DFT results

PdGe in F-43m by PET-OMAD-S (machine-learned potential) => energy relative to the Pnma structure 586.9 meV/atom
TaCo in Immm, #71 by vdW-DF-C09 (remark: doubtful: it includes the strain energy of another functional's geometry) => energy relative to the Pnma structure 54.77 meV/atom